Cl on S's site near the interface of amorphous HfO2 on monolayer MoS2, interface 1, 1.3 Å deep in the monolayer MoS2 by r2SCAN+rVV10 (remark: one site in one model; shallow levels aren't counted; includes a wider rearrangement of the stack; a broken-symmetry spin state; its depth differs with its charge) → charge state of lowest formation energy for EF at the MoS2 monolayer VBM 1 e, most stable charge state for EF at the CBM of single-layer MoS2 -2 e